PET-MAD-S 1.6 (machine-learned potential) gives TaNb₅P₆ in Imm2 a formation energy of -1.09 eV per atom.

PBE predicts that the (110) surface of L10 FePd in P4/mmm (3.8 Å film) has a surface energy of 1.73 J/m².

rigid-ion Morse (force field) gives ordered Sr₀.₅Ca₀.₅TiO₃(100) surface in I-42m (10.8 Å thick film) a surface energy of 1.58 J/m².

PBE predicts that Ta₂TiC₃ in Immm has a lattice constant a of 3.136 Å, a lattice constant b of 4.437 Å, a lattice constant c of 9.406 Å, a density of 11.31 g/cm³, a mean distance to the nearest neighbour of 2.204 Å and a shortest distance between two atoms of 2.202 Å.

r2SCAN gives TiSi in Cmmm a volume of 14.4 Å³ per atom.

Measurements on Mg2SiO4 (forsterite, Pnma) find a band gap of 7.8 eV. HSE06@PBE predicts that ringwoodite (Mg₂SiO₄) has a calculated widest gap near the Fermi level of 7.063 eV and a calculated gap between filled and empty levels of 7.063 eV.

LDA gives baddeleyite-type HfO₂(010) surface (7.7 Å thick film) an ionization potential of 3.94 eV.

PBEsol gives As on the S site in CdS in Imm2 (biaxial ε_∥ = +0.75% on (110), 6.25% As) a lattice constant a of 4.111 Å, a lattice constant b of 4.155 Å, a lattice constant c of 5.877 Å, a mean distance from the doped site to its 4 nearest neighbours of 2.571 Å and a change in volume per atom of 0.383 %.

LDA predicts that Ba₂SrCo₃O₆ in C2 has a density of 5.996 g/cm³, a mean distance to the nearest neighbour of 2.017 Å, a lattice constant a of 9.656 Å, a lattice constant b of 5.573 Å, a lattice constant c of 6.538 Å and a β of the conventional cell of 90.78 °.

PET-OMat-S (machine-learned potential) predicts that ScSnGeSbSe₅ in P3m1 (remark: doubtful: it includes the strain energy of another functional's geometry) has a formation energy of -0.66 eV per atom.

r2SCAN predicts that CsI₃(001) surface in Pnma (5.2 Å thick film) has a surface energy of 0.09 J/m².

LDA predicts that Pb₄SnSe₅(11-20) surface in R-3m (8.7 Å thick film) (remark: doubtful: it includes the strain energy of another functional's geometry) has a surface energy of 0.41 J/m².

PBE gives B2 RuAl(110) surface in Pm-3m (4.2 Å thick film) a work function of 4.70 eV.

PBEsol gives RuZnB₄(110) surface in Pmm2 (9.8 Å thick film) (remark: doubtful: it includes the strain energy of another functional's geometry) a surface energy of 1.26 J/m².

rSCAN gives ordered Si₀.₅Ge₀.₃₇₅Sn₀.₁₂₅ in P3m1 a calculated band gap of 0.00 eV.

PBE gives Pt₃NiGe₂Si₂ in Pm a lattice constant a of 5.628 Å, a lattice constant b of 3.618 Å, a lattice constant c of 6.037 Å, a density of 11.42 g/cm³, a mean distance to the nearest neighbour of 2.424 Å and a mean distance from Ni to its 10 nearest neighbours of 2.648 Å.